* MgO [Fm-3m], Hf on Mg's site, charge 0, spin 1, about C2h symmetry, nucleus: Mg with 6 O at 2.10 to 2.18 Å, 2.95 Å from the atom with the most spin, mean of 2 alike: DD-PBE0 on HSE06 geometries quadrupole coupling eQVzz/h of ²⁵Mg -2.36 MHz, net spin on the atom (in its Voronoi cell) 0.043 electrons
* 4H-SiC [P63mc], B on Si's site next to Mg on Si's site, 4H polytype, charge 0, spin 3/2, on the quasi-cubic site of Si and the quasi-cubic site of Si, about C1 symmetry, nucleus: Mg with 4 C at 2.12 to 2.16 Å, part of the defect, 2.12 Å from the atom with the most spin: PBEsol on HSE06 geometries (remark: the ground state is unsure; the sign means little, as η is near 1) quadrupole coupling eQVzz/h of ²⁵Mg 2.77 MHz
* aluminum nitride, magnesium-sulfur pair (Mg_Al–S_N), charge +1, spin 1/2, about Cs symmetry, nucleus: Mg with 4 N at 1.97 to 2.41 Å and 1 S at 2.35 Å, part of the defect, 2.12 Å from the atom with the most spin: PBEsol on HSE06 geometries quadrupole coupling eQVzz/h of ²⁵Mg -16.2 MHz, net spin on the atom (in its Voronoi cell) 0.021 electrons
* α-alumina [R-3c], magnesium-silicon pair (Mg_Al–Si_Al), charge +1, spin 1/2, about C1 symmetry, nucleus: Mg with 6 O at 1.93 to 2.33 Å, part of the defect, 2.33 Å from the atom with the most spin: PBEsol on HSE06 geometries quadrupole coupling eQVzz/h of ²⁵Mg 8.09 MHz, net spin on the atom (in its Voronoi cell) 0.004 electrons
* monoclinic HfO2 [P21/c], Mg on Hf's site next to Nb on Hf's site, charge -2, spin 1/2, about C1 symmetry, nucleus: Mg with 6 O at 2.05 to 2.28 Å, part of the defect, 3.78 Å from the atom with the most spin: hybrid DFT (HSE06) quadrupole coupling eQVzz/h of ²⁵Mg -2.61 MHz, field-gradient asymmetry η 0.83, net spin on the atom (in its Voronoi cell) 0.002 electrons
* C [Fd-3m], Al on C's site next to Mg on C's site, charge +1, spin 1, about C3v symmetry, nucleus: Mg with 6 C at 1.99 to 2.25 Å and 1 Al at 2.12 Å, part of the defect, 1.99 Å from the atom with the most spin: DD-PBE0 on HSE06 geometries quadrupole coupling eQVzz/h of ²⁵Mg -10.5 MHz, net spin on the atom (in its Voronoi cell) 0.100 electrons